DFT results

Q: What does scalar-relativistic r²SCAN give for an isolated neutral Cl–K atom pair (different orbitals for different spins, lowest state found)?
A: The ⟨S²⟩ at 1.6 Å is 0.00, the ⟨S²⟩ at 1.8 Å is 0.00, the ⟨S²⟩ at 2 Å is 0.00 and the ⟨S²⟩ at 2.2 Å is 0.00.

Task: estimate the scalar-relativistic r²SCAN result for an isolated neutral Ga–Ag atom pair (different orbitals for different spins, lowest state found).
Answer: ⟨S²⟩ at 1.3 Å 2.01, ⟨S²⟩ at 1.4 Å 0.00, ⟨S²⟩ at 1.5 Å 0.00, ⟨S²⟩ at 1.6 Å 0.00, ⟨S²⟩ at 1.8 Å 0.00 and ⟨S²⟩ at 2 Å 0.00

Task: estimate the scalar-relativistic r²SCAN result for an isolated pair of neutral P and Pd atoms (lowest electronic state found, spin-unrestricted).
Answer: ⟨S²⟩ at 0.25 Å 0.75, ⟨S²⟩ at 0.3 Å 3.88, ⟨S²⟩ at 0.35 Å 0.80, ⟨S²⟩ at 0.4 Å 0.77, ⟨S²⟩ at 0.45 Å 0.76 and ⟨S²⟩ at 0.5 Å 0.76

Task: estimate the scalar-relativistic r²SCAN result for an isolated neutral He–Rb atom pair (different orbitals for different spins, lowest state found).
Answer: ⟨S²⟩ at 0.07 Å 0.76, ⟨S²⟩ at 0.1 Å 0.76, ⟨S²⟩ at 0.125 Å 0.76, ⟨S²⟩ at 0.15 Å 0.76, ⟨S²⟩ at 0.2 Å 0.76 and ⟨S²⟩ at 0.25 Å 0.76

Q: What does scalar-relativistic r²SCAN give for an isolated neutral Ar–Hf atom pair (different orbitals for different spins, lowest state found)?
A: The ⟨S²⟩ at 2.2 Å is 2.21, the ⟨S²⟩ at 2.4 Å is 2.21, the ⟨S²⟩ at 2.6 Å is 2.10, the ⟨S²⟩ at 2.8 Å is 2.11, the ⟨S²⟩ at 3 Å is 2.12 and the ⟨S²⟩ at 3.25 Å is 2.12.

Q: What does scalar-relativistic r²SCAN give for an isolated neutral Zn–Au atom pair (different orbitals for different spins, lowest state found)?
A: The ⟨S²⟩ at 1.4 Å is 0.76, the ⟨S²⟩ at 1.5 Å is 0.76, the ⟨S²⟩ at 1.6 Å is 0.76, the ⟨S²⟩ at 1.8 Å is 0.76, the ⟨S²⟩ at 2 Å is 0.76 and the ⟨S²⟩ at 2.2 Å is 0.76.

Task: estimate the scalar-relativistic r²SCAN result for an isolated neutral K–Nb atom pair (different orbitals for different spins, lowest state found).
Answer: ⟨S²⟩ at 1.2 Å 6.01, ⟨S²⟩ at 1.3 Å 6.02, ⟨S²⟩ at 1.4 Å 6.02, ⟨S²⟩ at 1.5 Å 6.02, ⟨S²⟩ at 1.6 Å 6.03 and ⟨S²⟩ at 1.8 Å 6.05

Q: What does scalar-relativistic r²SCAN give for an isolated pair of neutral Zr and Cd atoms (lowest electronic state found, spin-unrestricted)?
A: The ⟨S²⟩ at 0.3 Å is 0.00, the ⟨S²⟩ at 0.35 Å is 6.01, the ⟨S²⟩ at 0.4 Å is 0.00, the ⟨S²⟩ at 0.45 Å is 2.08, the ⟨S²⟩ at 0.5 Å is 12 and the ⟨S²⟩ at 0.6 Å is 6.02.

Q: What does scalar-relativistic r²SCAN give for an isolated neutral Si–Nb atom pair (different orbitals for different spins, lowest state found)?
A: The ⟨S²⟩ at 0.2 Å is 0.75, the ⟨S²⟩ at 0.25 Å is 0.75, the ⟨S²⟩ at 0.3 Å is 0.75, the ⟨S²⟩ at 0.35 Å is 0.75, the ⟨S²⟩ at 0.4 Å is 0.75 and the ⟨S²⟩ at 0.45 Å is 0.75.

Q: What does scalar-relativistic r²SCAN give for an isolated neutral Sb–La atom pair (different orbitals for different spins, lowest state found)?
A: The ⟨S²⟩ at 0.8 Å is 6.01, the ⟨S²⟩ at 0.9 Å is 12, the ⟨S²⟩ at 1 Å is 2.01, the ⟨S²⟩ at 1.1 Å is 2.01, the ⟨S²⟩ at 1.2 Å is 2.01 and the ⟨S²⟩ at 1.3 Å is 2.01.

Task: estimate the scalar-relativistic r²SCAN result for a pair of neutral He atoms in vacuum (different orbitals for different spins, lowest state found).
Answer: ⟨S²⟩ at 0.6 Å 0.00, ⟨S²⟩ at 0.7 Å 0.00, ⟨S²⟩ at 0.8 Å 0.00, ⟨S²⟩ at 0.9 Å 0.00, ⟨S²⟩ at 1 Å 0.00 and ⟨S²⟩ at 1.1 Å 0.00

Q: What does scalar-relativistic r²SCAN give for an isolated pair of neutral F and Si atoms (lowest electronic state found, spin-unrestricted)?
A: The ⟨S²⟩ at 0.8 Å is 0.76, the ⟨S²⟩ at 0.9 Å is 0.76, the ⟨S²⟩ at 1 Å is 0.76, the ⟨S²⟩ at 1.1 Å is 0.76, the ⟨S²⟩ at 1.2 Å is 0.76 and the ⟨S²⟩ at 1.3 Å is 0.76.

Q: What does scalar-relativistic r²SCAN give for an isolated pair of neutral Sr and Zr atoms (lowest electronic state found, spin-unrestricted)?
A: The ⟨S²⟩ at 1.3 Å is 6.01, the ⟨S²⟩ at 1.4 Å is 6.01, the ⟨S²⟩ at 1.5 Å is 6.01, the ⟨S²⟩ at 1.6 Å is 6.02, the ⟨S²⟩ at 1.8 Å is 6.04 and the ⟨S²⟩ at 2 Å is 6.11.

Q: What does scalar-relativistic r²SCAN give for an isolated neutral Mg–Pt atom pair (different orbitals for different spins, lowest state found)?
A: The ⟨S²⟩ at 0.25 Å is 0.00, the ⟨S²⟩ at 0.3 Å is 2.02, the ⟨S²⟩ at 0.35 Å is 2.01, the ⟨S²⟩ at 0.4 Å is 2.01, the ⟨S²⟩ at 0.45 Å is 0.00 and the ⟨S²⟩ at 0.5 Å is 2.01.

Q: What does scalar-relativistic r²SCAN give for an isolated neutral V–Cs atom pair (different orbitals for different spins, lowest state found)?
A: The ⟨S²⟩ at 0.7 Å is 0.00, the ⟨S²⟩ at 0.8 Å is 0.00, the ⟨S²⟩ at 0.9 Å is 0.00, the ⟨S²⟩ at 1 Å is 2.02, the ⟨S²⟩ at 1.1 Å is 2.01 and the ⟨S²⟩ at 1.2 Å is 6.01.

Q: What does scalar-relativistic r²SCAN give for an isolated neutral Ru–Xe atom pair (different orbitals for different spins, lowest state found)?
A: The ⟨S²⟩ at 0.35 Å is 2.01, the ⟨S²⟩ at 0.4 Å is 2.01, the ⟨S²⟩ at 0.45 Å is 2.01, the ⟨S²⟩ at 0.5 Å is 1.00, the ⟨S²⟩ at 0.6 Å is 0.00 and the ⟨S²⟩ at 0.7 Å is 0.71.